Relaxed structures from a DFT study of Ag on Zn's site next to a vacancy of Zn in ZnS (F-43m)

They can include metastable forms and reference structures, such as a clean host or a free molecule. Learned potentials proposed many of the starting structures, and made any amorphous part.

A periodic cell (AgS128Zn126, charge -1), relaxed in r2SCAN:
255
Lattice="-10.7804 10.7804 10.7804 10.7804 -10.7804 10.7804 10.7804 10.7804 -10.7804" pbc="T T T"
Zn 10.771 8.091 -8.089
S 9.419 6.747 -6.741
S 9.412 12.123 -6.746
Zn 10.777 5.399 -5.396
Zn 8.057 8.095 -5.405
Zn 10.771 10.783 -5.401
Zn 8.066 13.473 -5.397
S 14.827 4.056 -4.056
S 12.124 6.769 -4.07
S 9.415 9.439 -4.056
S 6.707 12.123 -4.058
S 4.06 4.024 -4.025
S 9.438 4.053 -4.048
S 6.734 6.736 -4.041
S 4.041 14.851 -4.019
Zn 5.423 2.679 -2.68
Zn 10.758 2.676 -2.671
Zn 2.709 5.349 -2.659
Zn 8.088 5.385 -2.695
Zn 13.485 5.43 -2.733
Zn 5.388 8.08 -2.69
Zn 10.773 8.097 -2.708
Zn 8.068 10.784 -2.707
Zn 5.385 13.48 -2.692
Zn 2.695 16.196 -2.673
S 17.508 4.042 -1.35
S 12.124 4.114 -1.41
S 9.428 6.754 -1.356
S 9.423 12.124 -1.356
S 4.062 1.339 -1.334
S 9.541 1.35 -1.27
S 20.2 1.342 -1.338
S 1.347 4.016 -1.321
S 6.759 4.037 -1.334
S 4.051 6.726 -1.335
S 1.347 9.425 -1.343
S 6.732 9.437 -1.347
S 4.037 12.128 -1.346
S 1.346 14.832 -1.341
Zn 13.442 2.749 -0.07
Zn 5.441 0 0.011
Zn 21.551 -0.005 0.006
Zn 2.711 2.676 0.015
Zn 8.15 2.661 -0.018
Zn 18.838 2.686 0.007
Zn -0.005 5.379 0.009
Zn 5.407 5.378 0.009
Zn 10.78 5.4 -0.011
Zn 2.695 8.076 0.005
Zn 8.085 8.091 0
Zn 0.001 10.777 0.004
Zn 5.384 10.782 0.004
Zn 2.693 13.48 0.004
Zn -0.004 16.178 0.005
S 12.039 1.443 1.144
S 4.062 -1.344 1.35
S 9.514 -1.316 1.319
S 20.194 -1.348 1.348
S 17.479 1.342 1.343
S 9.433 4.073 1.348
S 14.807 4.057 1.328
S 12.129 6.752 1.344
S 9.434 9.439 1.348
S 6.736 12.128 1.347
S 4.043 14.827 1.346
S 1.347 17.527 1.349
S 1.345 1.338 1.352
S 6.777 1.344 1.357
S 4.055 4.033 1.355
S 1.346 6.729 1.352
S 6.74 6.745 1.352
S -1.346 9.429 1.352
S 4.039 9.432 1.35
S 1.346 12.128 1.35
S -1.349 14.825 1.352
Zn 8.174 -0.063 2.647
Zn 10.839 2.694 2.63
Zn 5.424 -2.692 2.693
Zn 2.71 -0.002 2.69
Ag 13.221 0.041 2.662
Zn 18.83 0 2.687
Zn -0.009 2.685 2.692
Zn 5.425 2.678 2.686
Zn 16.13 2.699 2.686
Zn 2.7 5.379 2.697
Zn 8.091 5.397 2.701
Zn 13.473 5.397 2.693
Zn 0.001 8.081 2.704
Zn 5.387 8.085 2.7
Zn 10.784 8.093 2.698
Zn -2.689 10.781 2.704
Zn 2.69 10.777 2.704
Zn 8.083 10.783 2.698
Zn 0 13.477 2.703
Zn 5.385 13.476 2.696
Zn 2.699 16.178 2.696
S 4.052 -4.033 4.034
S 1.343 -1.339 4.031
S 6.757 -1.342 4.044
S 17.475 -1.347 4.029
S 4.055 1.345 4.036
S 9.479 1.348 4.021
S 1.342 4.03 4.034
S 6.754 4.038 4.044
S 17.498 4.043 4.037
S 12.122 4.062 4.045
S -1.355 6.734 4.043
S 4.045 6.73 4.042
S 9.434 6.753 4.048
S 1.347 9.428 4.047
S 6.735 9.437 4.043
S -1.341 12.125 4.048
S 4.038 12.131 4.042
S 1.348 14.832 4.04
S 6.738 14.816 4.041
S 14.783 1.413 4.07
S -4.035 9.433 4.052
S -4.037 14.812 4.051
S 12.073 -1.497 4.164
Zn 13.475 -2.774 5.449
Zn 2.705 -2.678 5.371
Zn 8.094 -2.7 5.38
Zn 5.412 -0.002 5.379
Zn 10.789 -0.015 5.39
Zn 16.113 0.003 5.364
Zn 2.699 2.685 5.376
Zn 8.125 2.675 5.362
Zn 13.463 2.736 5.42
Zn -5.389 5.402 5.399
Zn -0.004 5.381 5.386
Zn 5.398 5.38 5.385
Zn 10.778 5.4 5.393
Zn -2.678 8.097 5.413
Zn 2.694 8.075 5.402
Zn 8.08 8.091 5.396
Zn -5.357 10.784 5.423
Zn 0.007 10.78 5.416
Zn 5.376 10.776 5.397
Zn -2.687 13.467 5.407
Zn 2.686 13.474 5.399
Zn 8.082 13.471 5.392
Zn -5.388 16.158 5.394
S 6.742 -4.043 6.738
S 14.813 -1.36 6.745
S 4.049 -1.338 6.73
S 1.343 1.344 6.727
S 6.757 1.35 6.728
S 12.126 1.352 6.747
S -1.362 4.033 6.729
S 4.048 4.025 6.723
S 9.436 4.045 6.738
S -4.037 6.74 6.743
S 1.342 6.715 6.722
S 6.737 6.736 6.735
S 12.128 6.748 6.745
S 4.036 9.433 6.735
S 9.432 9.438 6.742
S 1.353 12.136 6.741
S 6.733 12.127 6.734
S 12.124 -4.104 6.794
S 9.428 -1.357 6.754
S -6.723 9.434 6.753
S -1.329 9.426 6.753
S -3.993 12.109 6.779
Zn 10.777 -8.098 8.1
Zn 8.081 -5.396 8.087
Zn 5.399 -2.684 8.076
Zn 10.778 -2.707 8.091
Zn 2.697 0.004 8.076
Zn 8.089 0.001 8.087
Zn 13.469 -0.002 8.086
Zn -0.005 2.694 8.077
Zn 5.402 2.69 8.073
Zn 10.781 2.7 8.089
Zn -2.68 5.402 8.098
Zn 2.692 5.375 8.064
Zn 8.083 5.389 8.083
Zn -5.353 8.105 8.111
Zn 0.069 8.113 8.13
Zn 5.37 8.078 8.082
Zn 10.776 8.091 8.094
Zn 2.631 10.724 8.132
Zn -8.072 10.78 8.1
Zn 8.072 10.778 8.087
Zn 5.374 13.471 8.08
Zn -2.58 10.8 8.181
S 9.428 -4.052 9.443
S 4.047 -4.022 9.423
S 1.345 -1.34 9.425
S 6.741 -1.344 9.437
S 4.048 1.347 9.426
S 9.436 1.348 9.439
S -4.042 4.041 9.431
S 1.344 4.031 9.424
S 6.741 4.037 9.432
S -1.339 6.737 9.429
S 4.039 6.704 9.408
S 9.426 6.741 9.436
S -6.725 6.753 9.443
S -9.432 9.435 9.441
S 6.727 9.431 9.422
S 4.026 12.138 9.41
S -3.998 9.432 9.452
S 1.301 9.462 9.464
Zn 2.638 8.098 10.698
Zn 5.384 -5.382 10.77
Zn 2.695 -2.686 10.776
Zn 8.085 -2.696 10.784
Zn -0.001 0.005 10.777
Zn 5.391 0.004 10.781
Zn -2.694 2.698 10.781
Zn 2.696 2.697 10.774
Zn 8.086 2.696 10.783
Zn -5.377 5.399 10.788
Zn 0.003 5.402 10.775
Zn 5.379 5.387 10.772
Zn -8.073 8.097 10.792
Zn -2.605 8.13 10.847
Zn 8.061 8.086 10.777
Zn 5.334 10.767 10.766
S 4.027 9.375 12.047
S 9.418 -6.746 12.131
S 6.731 -4.04 12.129
S 4.045 -1.342 12.131
S 1.353 1.345 12.129
S 6.741 1.345 12.132
S -1.343 4.035 12.126
S 4.044 4.033 12.131
S -4.027 6.734 12.124
S 1.35 6.726 12.124
S 6.726 6.729 12.128
Zn -0.057 8.089 13.432
Zn 5.334 8.091 13.443
Zn 8.076 -5.39 13.477
Zn 5.393 -2.687 13.483
Zn 2.704 0.005 13.486
Zn 0.003 2.697 13.476
Zn 5.391 2.692 13.48
Zn -2.694 5.388 13.473
Zn 2.681 5.392 13.467
Zn 8.075 5.39 13.477
S 4.042 -4.036 14.827
S 1.354 -1.343 14.83
S -1.345 1.346 14.825
S 4.061 1.34 14.843
S 1.356 4.029 14.833
S -1.348 6.704 14.842
S 4.043 6.717 14.83
Zn 2.704 -2.686 16.184
Zn 0.003 0.003 16.178
Zn 2.704 2.689 16.183
Zn -5.384 5.396 16.162
Zn -0.001 5.37 16.181
S 1.353 1.342 17.532
S -1.351 4.025 17.532

A periodic cell (AgS128Zn126, charge -1), relaxed in r2SCAN:
255
Lattice="-10.7804 10.7804 10.7804 10.7804 -10.7804 10.7804 10.7804 10.7804 -10.7804" pbc="T T T"
Zn 10.746 8.123 -8.063
S 9.431 6.729 -6.724
Zn 5.406 5.385 -5.374
Zn 10.781 5.398 -5.38
Zn 8.079 8.091 -5.394
S 14.798 4.06 -4.053
S 4.075 4.031 -3.996
S 9.445 4.045 -4.04
S 6.744 6.738 -4.036
S 12.128 6.754 -4.044
S 4.042 9.431 -4.04
S 9.427 9.441 -4.045
S 6.731 12.138 -4.046
S 4.036 14.856 -4.038
Zn 10.782 2.693 -2.688
Zn 16.141 2.712 -2.696
Zn 8.099 5.391 -2.689
Zn 13.464 5.404 -2.691
Zn 5.38 8.073 -2.691
Zn 10.78 8.103 -2.698
Zn 8.074 10.785 -2.701
Zn 5.384 13.494 -2.707
Zn 5.398 2.615 -2.613
S 20.002 1.398 -1.352
S 17.462 4.078 -1.351
S 4.035 6.715 -1.357
S 6.73 9.434 -1.351
S 4.042 12.141 -1.355
S 9.443 1.345 -1.341
S 14.809 1.348 -1.344
S 12.126 4.049 -1.344
S 6.766 4.051 -1.349
S 9.441 6.753 -1.348
S 9.425 12.13 -1.349
Zn 5.383 0.086 -0.083
Zn 10.782 -0.001 0.01
Zn 16.158 -0.002 0.013
Zn 2.773 2.627 -0.011
Zn 8.088 2.696 0.006
Zn 13.472 2.698 0.006
Zn 18.788 2.724 0.022
Zn 5.399 5.374 -0.005
Zn 10.781 5.401 0.004
Zn 2.682 8.06 -0.018
Zn 8.084 8.092 0
Zn 5.383 10.784 -0.007
Zn 10.772 10.783 -0.002
Zn 2.694 13.494 -0.014
S 9.441 4.046 1.348
S 1.341 6.715 1.33
S 6.736 6.743 1.336
S 4.016 9.434 1.317
S 9.428 9.441 1.35
S 1.342 12.144 1.324
S 6.73 12.134 1.345
S 4.042 14.846 1.333
S 1.335 17.542 1.35
S 9.444 -1.355 1.362
S 14.807 -1.355 1.365
S 4.089 -1.286 1.375
S 6.758 1.346 1.358
S 12.127 1.349 1.358
S 17.479 1.344 1.378
S 1.397 1.376 1.357
S 14.812 4.047 1.351
S 4.062 4.06 1.353
S 12.123 6.751 1.351
S -1.364 20.172 1.367
Zn 5.421 -2.669 2.714
Zn 10.783 -2.704 2.711
Zn 8.099 0.011 2.699
Zn 13.471 0.002 2.709
Zn 18.886 -0.014 2.667
Zn 2.667 0.061 2.7
Zn 0.033 2.665 2.655
Zn 5.394 2.697 2.683
Zn 10.784 2.705 2.704
Zn 16.154 2.7 2.712
Zn -2.691 5.383 2.691
Zn 2.692 5.371 2.687
Zn 8.078 5.386 2.682
Zn 13.476 5.402 2.697
Zn 0.004 8.067 2.677
Zn 5.351 8.073 2.657
Zn 10.779 8.096 2.71
Zn -2.66 10.782 2.669
Zn 2.674 10.78 2.671
Zn 8.076 10.781 2.699
Zn -0.002 13.502 2.666
Zn 5.38 13.485 2.687
Zn 2.694 16.173 2.705
S 4.048 -4.028 4.036
S 1.356 -1.34 4.048
S 17.51 -1.346 4.045
S -1.348 1.349 4.031
S -4.047 4.047 4.046
S 1.345 4.041 4.045
S 6.739 4.045 4.044
S 12.124 4.059 4.047
S -1.338 6.731 4.036
S 4.029 6.736 4.036
S 9.412 6.737 4.028
S -3.988 9.431 4.002
S 1.341 9.43 4.026
S 6.675 9.439 3.992
S -1.33 12.145 4.02
S 4.01 12.141 4.012
S -4.036 14.822 4.04
S 1.341 14.836 4.035
S 6.73 14.826 4.039
S 12.128 -1.354 4.057
S 6.765 -1.342 4.063
S 4.07 1.351 4.062
S 9.442 1.356 4.057
S 14.806 1.354 4.062
S 12.113 9.43 4.067
S 9.431 12.123 4.059
Zn 7.973 8.038 5.318
Zn 5.385 -5.386 5.389
Zn 10.776 -5.413 5.425
Zn 2.698 -2.679 5.39
Zn 8.099 -2.709 5.402
Zn 13.479 -2.705 5.399
Zn -0.006 0.008 5.377
Zn 5.406 0.011 5.402
Zn 10.784 0.004 5.4
Zn 16.169 0.001 5.389
Zn -2.689 2.692 5.374
Zn 2.694 2.692 5.378
Zn 8.092 2.715 5.396
Zn 13.471 2.72 5.4
Zn -5.383 5.416 5.385
Zn 0.005 5.382 5.384
Zn 5.366 5.372 5.381
Zn 10.786 5.425 5.393
Zn -2.684 8.079 5.381
Zn 2.683 8.08 5.381
Zn -5.336 10.705 5.424
Zn 10.695 10.712 5.424
Zn -0.001 10.782 5.377
Zn 5.344 10.781 5.36
Zn -2.682 13.473 5.392
Zn 2.682 13.48 5.385
Zn 8.068 13.471 5.4
S 9.211 9.432 6.649
S 6.748 -4.058 6.741
S 12.132 -4.057 6.742
S 9.439 -1.351 6.744
S 4.058 -1.346 6.742
S 1.35 1.343 6.736
S 6.754 1.359 6.749
S 12.129 1.358 6.743
S -1.343 4.035 6.735
S 4.032 4.034 6.744
S 9.437 4.07 6.74
S -4.019 6.734 6.739
S 1.342 6.736 6.739
S 6.693 6.718 6.737
S 12.12 6.787 6.715
S -1.337 9.434 6.731
S 4.022 9.43 6.731
S -6.697 9.473 6.711
S -4.014 12.136 6.729
S 1.344 12.128 6.734
S 6.656 12.151 6.694
Zn 10.768 8.312 7.921
Zn -5.384 8.18 8.001
Zn 8.096 -5.43 8.086
Zn 13.436 -5.433 8.112
Zn 5.401 -2.702 8.087
Zn 10.778 -2.712 8.087
Zn 2.707 0.009 8.081
Zn 8.092 0.001 8.09
Zn 13.477 0.003 8.082
Zn 0.001 2.688 8.078
Zn 5.411 2.718 8.088
Zn 10.778 2.714 8.077
Zn -2.68 5.395 8.076
Zn 2.685 5.385 8.084
Zn 13.437 5.434 8.06
Zn 8.129 5.464 8.089
Zn -0.001 8.087 8.086
Zn 5.366 8.084 8.089
Zn -2.692 10.783 8.082
Zn 2.688 10.778 8.089
Zn 7.986 10.822 8.08
S 12.117 -6.802 9.432
S 9.437 -4.066 9.426
S 4.025 -4.021 9.433
S 6.746 -1.351 9.434
S 12.129 -1.352 9.418
S 1.349 -1.331 9.431
S 4.06 1.357 9.431
S 9.439 1.36 9.426
S -4.036 4.048 9.428
S 1.344 4.033 9.437
S 6.763 4.083 9.422
S 12.128 4.066 9.422
S -1.338 6.734 9.442
S 4.023 6.728 9.44
S -6.723 6.772 9.394
S 9.506 6.865 9.371
S -4.023 9.437 9.436
S 1.347 9.426 9.445
S 6.695 9.42 9.441
S -6.754 12.102 9.393
Ag 10.899 10.577 10.526
Zn 10.77 5.447 10.717
Zn 5.363 -5.365 10.787
Zn 10.783 -5.445 10.766
Zn 2.688 -2.677 10.789
Zn 8.095 -2.713 10.772
Zn 5.397 -0.001 10.782
Zn 10.788 0.002 10.76
Zn -2.697 2.697 10.782
Zn 2.699 2.688 10.778
Zn 8.097 2.723 10.766
Zn -5.377 5.403 10.757
Zn 0.001 5.381 10.785
Zn 5.384 5.389 10.782
Zn -2.691 8.099 10.774
Zn 2.688 8.074 10.798
Zn 8.096 8.104 10.785
Zn -7.798 7.883 11.048
S 9.417 -6.748 12.132
S 6.74 -4.042 12.123
S 9.453 -1.354 12.101
S 4.046 -1.339 12.135
S 1.35 1.342 12.126
S 6.762 1.355 12.109
S -1.343 4.034 12.142
S 4.043 4.029 12.135
S 9.446 4.088 12.098
S -4.039 6.745 12.128
S 6.728 6.733 12.118
S 1.348 6.712 12.154
Zn 5.405 -2.693 13.481
Zn 2.667 -0.023 13.489
Zn -0.005 2.664 13.478
Zn 5.415 2.683 13.464
Zn -2.699 5.389 13.477
Zn 2.697 5.364 13.498
Zn 8.082 5.405 13.47
Zn 5.394 8.08 13.478
S 4.049 -4.042 14.805
S 4.089 1.294 14.807
S -1.336 6.714 14.835
S 4.044 6.72 14.834
S 1.355 3.977 14.877
Zn 2.941 2.789 16.054
Zn 2.784 -2.642 16.208
S -1.322 3.991 17.527
S 1.21 0.887 17.904
Zn -0.078 2.577 18.963
S 1.426 -0.717 19.295

A periodic cell (AgS128Zn126, charge -1), relaxed in HSE06:
255
Lattice="-10.8506 10.8506 10.8506 10.8506 -10.8506 10.8506 10.8506 10.8506 -10.8506" pbc="T T T"
Zn 10.84 8.132 -8.13
S 9.496 6.77 -6.759
S 9.481 12.207 -6.797
Zn 10.85 5.412 -5.394
Zn 8.121 8.149 -5.434
Zn 8.124 13.564 -5.437
S 14.924 4.084 -4.075
S 6.79 6.777 -4.06
S 12.204 6.829 -4.099
S 9.484 9.511 -4.083
S 6.779 12.211 -4.071
S 9.524 4.028 -4
S 4.098 4.06 -4.048
Zn 13.629 5.535 -2.773
Zn 5.439 2.716 -2.668
Zn 16.246 2.704 -2.696
Zn 2.721 5.415 -2.7
Zn 8.149 5.429 -2.701
Zn 5.416 8.149 -2.729
Zn 10.849 8.171 -2.727
Zn 8.132 10.865 -2.718
Zn 5.413 13.564 -2.726
Zn 10.969 2.78 -2.596
S 14.88 1.362 -1.359
S 17.617 4.066 -1.352
S 12.264 4.278 -1.396
S 4.091 6.77 -1.354
S 9.481 6.832 -1.369
S 6.767 9.511 -1.366
S 4.054 12.207 -1.369
S 6.771 14.91 -1.362
S 1.357 20.338 -1.356
S 4.073 1.351 -1.349
S 6.85 4.028 -1.327
S 1.361 4.063 -1.345
S 4.051 17.619 -1.34
S 10.099 1.537 -0.751
Zn 13.46 2.755 -0.1
Zn 5.449 0.032 0.019
Zn 2.715 2.712 0.009
Zn 18.976 2.708 0.001
Zn 0 5.428 -0.001
Zn 5.456 5.412 0
Zn 16.242 5.403 0.001
Zn 10.854 5.521 0.004
Zn 2.72 8.132 -0.01
Zn 8.124 8.171 -0.001
Zn 5.411 10.862 -0.007
Zn 2.702 13.557 -0.006
Zn 8.133 13.565 0.001
Zn -0.001 16.279 0.001
Zn 5.421 16.257 0.008
Zn 8.254 2.78 0.119
S 11.592 1.511 0.742
S 1.356 1.35 1.35
S 17.62 1.357 1.345
S 14.86 4.029 1.328
S 4.088 -1.351 1.353
S 6.831 1.366 1.354
S 4.084 4.066 1.352
S 9.454 4.278 1.414
S 1.363 6.783 1.354
S 6.751 6.829 1.354
S 12.224 6.835 1.374
S -1.357 9.487 1.358
S 4.051 9.51 1.353
S 9.492 9.513 1.359
S 1.349 12.2 1.357
S 6.769 12.209 1.356
S -1.345 14.914 1.362
S 4.05 14.908 1.36
S 1.354 17.634 1.364
Zn 10.75 2.755 2.61
Zn 8.197 -0.095 2.667
Zn 2.725 0.003 2.702
Zn 18.962 -0.006 2.704
Zn -0.007 2.706 2.703
Zn 5.456 2.707 2.699
Zn 16.269 2.722 2.704
Zn 2.722 5.423 2.708
Zn 13.549 5.411 2.699
Zn 0.014 8.146 2.715
Zn 5.399 8.167 2.721
Zn 10.85 8.17 2.725
Zn -2.708 10.845 2.714
Zn 2.701 10.854 2.725
Zn 8.131 10.864 2.718
Zn 0.009 13.563 2.715
Zn 5.406 13.554 2.72
Zn -2.7 16.266 2.722
Zn 2.708 16.273 2.722
Ag 13.662 -0.197 2.812
Zn 8.077 5.535 2.779
S 9.492 1.362 4.03
S 12.178 4.029 4.01
S 4.068 -4.066 4.065
S 14.921 -4.068 4.071
S 12.055 -1.468 4.147
S 6.779 -1.363 4.076
S 17.611 -1.362 4.059
S 1.353 -1.341 4.052
S 4.084 1.356 4.052
S 14.958 1.456 4.108
S 1.36 4.057 4.051
S 6.776 4.084 4.074
S -1.341 6.769 4.051
S 4.064 6.785 4.068
S 9.5 6.832 4.101
S 14.911 6.772 4.061
S -4.063 9.486 4.077
S 1.353 9.5 4.089
S 6.777 9.508 4.073
S -1.349 12.202 4.074
S 4.052 12.207 4.084
S -4.049 14.911 4.099
S 1.351 14.916 4.085
S 6.766 14.899 4.072
Zn 10.842 -5.432 5.431
Zn 16.274 -5.411 5.424
Zn 2.721 -2.683 5.399
Zn 8.144 -2.726 5.414
Zn 13.514 -2.721 5.414
Zn -0.007 0.012 5.412
Zn 5.44 0.001 5.415
Zn 10.823 -0.006 5.414
Zn 16.251 0.028 5.401
Zn 2.72 2.703 5.406
Zn 8.154 2.704 5.396
Zn 13.554 2.722 5.419
Zn 0.007 5.407 5.422
Zn 5.418 5.428 5.432
Zn 10.852 5.403 5.392
Zn 16.272 5.419 5.422
Zn -2.697 8.098 5.403
Zn 2.712 8.13 5.448
Zn 13.563 8.131 5.421
Zn 0.019 10.883 5.449
Zn 5.415 10.851 5.44
Zn -2.668 13.566 5.439
Zn 8.128 13.562 5.438
Zn 8.13 8.167 5.451
Zn 2.698 13.557 5.457
S 9.488 -6.793 6.798
S 6.778 -4.07 6.786
S 12.204 -4.103 6.81
S 9.466 -1.36 6.8
S 14.909 -1.362 6.761
S 4.073 -1.343 6.777
S 1.356 1.358 6.77
S 6.792 1.361 6.771
S 12.195 1.357 6.77
S 4.072 4.049 6.766
S -1.362 4.06 6.771
S 9.498 4.066 6.767
S 14.905 4.09 6.789
S -4.07 6.778 6.782
S 1.354 6.753 6.767
S 6.786 6.78 6.778
S 12.202 6.771 6.765
S -1.313 9.445 6.768
S -6.775 9.486 6.788
S 4.076 9.488 6.779
S 9.508 9.512 6.787
S -4.048 12.201 6.803
S 1.354 12.216 6.831
S 6.77 12.212 6.792
Zn -2.961 10.506 7.89
Zn 8.126 -5.43 8.143
Zn 5.45 -2.684 8.131
Zn 10.842 -2.718 8.126
Zn 2.718 0.014 8.132
Zn 8.136 0.006 8.14
Zn 13.554 -0.006 8.112
Zn 0 2.715 8.134
Zn 5.437 2.712 8.128
Zn 10.851 2.708 8.126
Zn -2.706 5.417 8.145
Zn 2.717 5.406 8.123
Zn 8.143 5.42 8.127
Zn 13.549 5.426 8.141
Zn 5.414 8.125 8.145
Zn 10.851 8.13 8.13
Zn -8.138 10.845 8.143
Zn 8.139 10.856 8.137
Zn 10.849 -8.138 8.15
Zn -5.448 8.098 8.154
Zn 0.086 8.125 8.223
Zn 2.666 10.756 8.197
S 9.495 -9.495 9.501
S 9.487 -4.073 9.498
S 4.101 -4.018 9.501
S 12.208 -1.365 9.487
S 1.359 -1.337 9.492
S 6.787 -1.339 9.508
S -1.358 1.359 9.493
S 4.076 1.363 9.494
S 9.501 1.356 9.495
S 1.356 4.058 9.491
S 6.797 4.057 9.488
S 12.197 4.067 9.495
S 4.082 6.73 9.465
S -1.36 6.757 9.491
S 9.498 6.778 9.488
S -4.084 9.445 9.538
S 1.32 9.498 9.524
S 6.799 9.491 9.467
Zn 10.852 -0.011 10.843
Zn 8.15 2.712 10.849
Zn 5.431 5.418 10.842
Zn 2.666 8.138 10.764
Zn 8.126 8.133 10.842
Zn 5.414 10.845 10.824
Zn 2.725 -2.681 10.851
Zn 8.129 -2.721 10.852
Zn 0.003 0.016 10.854
Zn 5.43 0.017 10.856
Zn 2.72 2.724 10.853
Zn 0.009 5.43 10.86
Zn -8.136 8.146 10.865
Zn -2.628 8.125 10.937
Zn 10.842 10.84 10.853
S 4.146 9.383 12.055
S 9.494 -6.783 12.197
S 6.764 -4.08 12.202
S 4.08 -1.336 12.219
S 1.362 1.365 12.213
S 6.793 1.362 12.217
S -1.36 4.058 12.208
S 4.08 4.066 12.218
S 6.809 6.747 12.205
S -4.084 6.753 12.205
S 1.354 6.773 12.205
S -1.328 9.498 12.172
S 9.486 9.485 12.209
Zn 8.141 -5.424 13.549
Zn -0.087 8.138 13.517
Zn 5.414 8.129 13.515
Zn 5.421 -2.72 13.564
Zn 2.718 0.016 13.569
Zn 0.001 2.724 13.572
Zn 5.44 2.725 13.571
Zn -2.728 5.406 13.568
Zn 2.704 5.446 13.555
Zn -5.403 8.13 13.563
S 6.788 -6.761 14.906
S 1.368 -1.336 14.931
S -1.358 1.363 14.927
S 4.08 1.367 14.932
S 1.366 4.066 14.931
S -1.386 6.73 14.933
Zn 0.005 0.017 16.281
Zn 5.414 -0.006 16.265
Zn 2.72 2.725 16.292
Zn -5.419 5.428 16.269
S 1.366 1.362 17.644
